DFT (r2SCAN) predicts that rock-salt HfN [Fm-3m] (+3% biaxial strain in the (001) plane, other dimensions held) (remark: doubtful) has an energy relative to the unstrained structure of 42.22 meV/atom.
DFT-PBEsol predicts that B31 nickel monosilicide (-2.4% (010) biaxial strain, out-of-plane dimension fixed) (remark: doubtful) has an energy relative to the unstrained structure of 17.07 meV/atom.
DFT-PBE predicts that HfGeSi4N8 [I-4, No. 82] (-1.5% (001) biaxial strain) has an energy relative to the unstrained structure of 3.686 meV/atom and a mean biaxial stress (tension positive) of -3.630 GPa.
PET-OMat-S (machine-learned potential) predicts that MgIn [P4/mmm] (-1% biaxial strain in the (110) plane) (remark: doubtful: it relaxed to a cell whose proportions differ from the given one's by over 8%) has an energy relative to the unstrained structure of 0.925 meV/atom and a mean biaxial stress (tension positive) of -0.644 GPa.
r2SCAN+D3(BJ)-ATM gives hafnium(IV) silicate [P-6m2, No. 187] (-2% (10-10) biaxial strain) an energy relative to the unstrained structure of 6.375 meV/atom and a mean biaxial stress (tension positive) of -2.138 GPa.
PET-OMat-S+D3(BJ) (machine-learned potential) gives GaAlSb2 [Cm, No. 8] (uniaxial [010] strain of +3%) an energy relative to the unstrained structure of 5.769 meV/atom and a stress along the uniaxial loading direction (positive for tension) of 2.155 GPa.
CHGNet 0.3.0+D3(BJ) (machine-learned potential) predicts that strontium nitride chloride [R-3m, No. 166] (-1% (0001) biaxial strain) has an energy relative to the unstrained structure of 1.085 meV/atom and a mean biaxial stress (tension positive) of -0.815 GPa.
SevenNet-0+D3(BJ) (machine-learned potential) gives WSeTe [P63mc, No. 186] (-2.25% (0001) biaxial strain, out-of-plane dimension fixed) an energy relative to the unstrained structure of 14.11 meV/atom and a mean biaxial stress (tension positive) of -4.715 GPa.
PBE+D3(BJ) gives Cu2ZnGeTe4 [I-42m, No. 121] (+1.6% (001) biaxial strain) an energy relative to the unstrained structure of 2.458 meV/atom and a mean biaxial stress (tension positive) of 0.887 GPa.
PET-OMat-S (machine-learned potential) predicts that Pt2Ni2GeSi3 [Pm, No. 6] (uniaxial [010] strain of +1.5%) has an energy relative to the unstrained structure of 0.645 meV/atom and a stress along the uniaxial loading direction (positive for tension) of 1.118 GPa.
DFT-PBEsol gives B2 CoFe [Pm-3m, No. 221] (-3.6% (001) biaxial strain) (remark: doubtful) an energy relative to the unstrained structure of 21.32 meV/atom.
DFT-PBEsol predicts that In3AsSb2 [I-4m2, No. 119] (+0.75% (001) biaxial strain) has an energy relative to the unstrained structure of 0.651 meV/atom and a mean biaxial stress (tension positive) of 0.425 GPa.
DFT-PBEsol predicts that SnSi2O6 [C2, No. 5] (shear strain of +3.6% between the [001] and [010] directions) has an energy relative to the unstrained structure of 1.248 meV/atom and a shear stress of 0.803 GPa.
rigid-ion Morse (force field) predicts that NiZnTi2O6 [R3, No. 146] (uniaxial [1-100] strain of -3%) has an energy relative to the unstrained structure of 8.182 meV/atom and a stress along the uniaxial loading direction (positive for tension) of -8.561 GPa.
CHGNet 0.3.0 (machine-learned potential) gives Ba4AlFeNb2O12 [Amm2, No. 38] (uniaxial [010] strain of +1.5%) an energy relative to the unstrained structure of 1.510 meV/atom and a stress along the uniaxial loading direction (positive for tension) of 2.495 GPa.
r2SCAN+rVV10 predicts that TiMo3S4Se4 [Pmm2, No. 25] (+3% (010) biaxial strain, out-of-plane dimension fixed) has an energy relative to the unstrained structure of 23.91 meV/atom and a mean biaxial stress (tension positive) of 6.377 GPa.